Computed values

1. non-crystalline SrTiO3, reaction Sr-O + HCl → Sr-Cl + H-O of one molecule with one Sr-O bond, for one 2.44 Å Sr–O bond giving a low product, where the attacked Sr has 7 O nearest neighbours and the leaving O has 1 Ti and 3 Sr at 100°, 105° and 111° to the bond: r2SCAN+rVV10 (remark: a learned potential made the glass; other bonds change too; the molecule splits at another bond first; the attacked bond doesn't fully break) zero-point correction to the reaction energy (from the free gas and the empty glass) 0.15 eV
2. clean GaN(10-10) surface, etch step PF3(g) → F (on 1 Ga) + PF2 (on 1 Ga and 1 N), with the surface's Ga-N formed, and Ga-N parted (PF3 breaking its P-F bond), A_cell = 0.99 nm²: r2SCAN+rVV10 zero-point correction to the reaction energy (from the separated reactants to the product) 0.04 eV
3. otherwise hydrogen-covered silicon (110) surface, reaction I* + H* → HI(g) (recombinative desorption) at two top atoms that face each other across a trough (Ge-I and Ge-H), in-plane supercell area 1.25 nm²: r2SCAN+rVV10 zero-point correction to the reaction energy (to the separated products) -0.09 eV
4. Ge(100)-(2×1):H with one H per dimer atom, etch step (*Ge)GeH3 + *Ge-H → *Ge + *Ge + GeH4(g) (GeH4 leaving, with a neighbour's H; once the site has reacted with 2 H2), A_cell = 1.28 nm²: r2SCAN+rVV10 (remark: may include the relief of strain in an etched pit) zero-point correction to the reaction energy (to the separated products) -0.06 eV
5. hydroxylated (101) surface of α-cristobalite SiO2 with 4.9 single silanol groups nm⁻², etch step (*CH2)2(*O)SiF + HF(g) + NH3(g) → (*CH2)(*O)SiF2 + *CH3 + NH3(g) (HF breaking the Si-C back bond, with NH3 as the proton's relay; CH2 in place of two of the site's O neighbours), 1.63 nm² slab cell: r2SCAN+rVV10 zero-point correction to the reaction energy (from the separated reactants to the separated products) 0.12 eV
6. Ta-terminated θ-TaN(0001) surface, free of adsorbates, etch step ClF3(g) → Cl (on 3 Ta) + 3 F (each on 3 Ta) (ClF3 breaking its Cl-F bond), 0.89 nm² slab cell: r2SCAN+rVV10 (remark: its electronic state is in doubt; the surface is metastable, as it has a lower form) zero-point correction to the reaction energy (from the separated reactants to the product) 0.04 eV